Crystal  Symmetry  Theory  Result
HgLiSBr  P3m1  r²SCAN  formation energy -0.99 eV/atom
LiB  P6_3/mmc  PBEsol+SOC  volume 10.6 Å³/atom
RuMo2Nb3  P4/mmm  PBEsol  volume 16.0 Å³/atom
Cu2V2C  R-3m  HSE06  calculated band gap 0.00 eV